Computed values

AlV [Cm, monoclinic]
functional: AM05
remark: doubtful: it includes the strain energy of another functional's geometry
formation energy from the elements: -0.2 eV atom⁻¹

Zn₃Mg₃Se₅Te [P3m1, trigonal]
functional: DFT-LDA
formation energy from the elements: -0.9 eV atom⁻¹

Cd₂Mg₂CsAs₃ [P4mm, tetragonal]
functional: r2SCAN meta-GGA
formation energy from the elements: -0.6 eV atom⁻¹

Ge₄Sn [C2/m, monoclinic]
functional: DFT (PBEsol)
formation energy from the elements: 0.0 eV atom⁻¹

CSi3 [Pmmn]
functional: PET-OMat-S (machine-learned potential)
formation energy from the elements: 0.1 eV atom⁻¹

Pb₂RuSrO₆ [R-3, rhombohedral]
functional: BLYP
formation energy from the elements: -1.6 eV atom⁻¹

CuPt₂W [P4/mmm, tetragonal]
functional: HSE06 hybrid DFT
remark: doubtful: it includes the strain energy of another functional's geometry
formation energy from the elements: -0.3 eV atom⁻¹

FeNb₃Ti₂ [R-3m, rhombohedral]
functional: HSE06 hybrid DFT
formation energy from the elements: 0.2 eV atom⁻¹

Hf₄SiC₂P [P-6m2, hexagonal]
functional: SCAN
remark: doubtful: it includes the strain energy of another functional's geometry
formation energy from the elements: -1.0 eV atom⁻¹

TiHf₂Se₅S [Cm, monoclinic]
functional: HSE06+D3(BJ)
remark: doubtful: it includes the strain energy of another functional's geometry
formation energy from the elements: -1.5 eV atom⁻¹

MgSiAsP [I212121]
functional: DFT (PBEsol)
formation energy from the elements: -0.3 eV atom⁻¹

Zn₂BeSeTe₂ [P6₃mc, hexagonal]
functional: r2SCAN+D3(BJ)-ATM
formation energy from the elements: -0.6 eV atom⁻¹

Zn₆CuPd₂ [P-62m, hexagonal]
functional: rev-vdW-DF2
formation energy from the elements: -0.2 eV atom⁻¹

Pb₅Se₄Te [R-3m, rhombohedral]
functional: r2SCAN+rVV10
remark: doubtful: it includes the strain energy of another functional's geometry
formation energy from the elements: -0.7 eV atom⁻¹

Ag₃C₃N₃TeS₂ [Cm, monoclinic]
functional: DFT-LDA
formation energy from the elements: 0.3 eV atom⁻¹

BiMg₃I₃ [Pm, monoclinic]
functional: DFT-LDA
formation energy from the elements: -0.9 eV atom⁻¹